DFT results

At the r2SCAN+rVV10 level, Ag2HgGeTe4 [I-42m] shows a net magnetic moment of 0.0 μB per atom.
At the r2SCAN+rVV10 level, Bi₂S₅Sn₂ [P3̄m1, no. 164] shows a net magnetic moment of 0.0 μB per atom.
According to HSE06+D3, ordered AlSb₀.₅P₀.₅ [I4̄2d, no. 122] has a net magnetic moment of 0.0 μB per atom.
At the r2SCAN+rVV10 level, As₄BaMg₅ [P3̄m1, no. 164] shows a net magnetic moment of 0.0 μB per atom.
At the r2SCAN level, O₃OsSr₂ [Immm, no. 71] shows a net magnetic moment of 0.0 μB per atom.
According to r2SCAN+rVV10, BaBiCeO₆Sr [P1̄, no. 2] has a net magnetic moment of 0.0 μB per atom.
According to r2SCAN+rVV10, GeNb₄Ni [P4/mcc, no. 124] has a net magnetic moment of 0.0 μB per atom.
According to r2SCAN+U, LaCrO4Cl [C2/m] has a net magnetic moment of 0.0 μB per atom.
At the r2SCAN level, Nd₂PdRu₃ [R3̄m, no. 166] (remark: 4f moments left out) shows a net magnetic moment of 0.0 μB per atom.
At the r2SCAN level, SbSmTe [P4/nmm, no. 129] (remark: 4f moments left out) shows a net magnetic moment of 0.0 μB per atom.
At the r2SCAN+rVV10 level, CaClO₂Sb [P2₁/m, no. 11] shows a net magnetic moment of 0.0 μB per atom.
According to r2SCAN, AlMoSi [I4mm, no. 107] has a net magnetic moment of 0.0 μB per atom.
According to r2SCAN, Ag₃Pd [I4/mmm, no. 139] has a net magnetic moment of 0.0 μB per atom.
According to HSE06, InS₃Y [Pnma, no. 62] has a net magnetic moment of 0.0 μB per atom.
At the r2SCAN level, AlC₂Nb₄ [P6₃/mmc, no. 194] shows a net magnetic moment of 0.0 μB per atom.
At the r2SCAN level, MgAl2 [Fd-3m] shows a net magnetic moment of 0.0 μB per atom.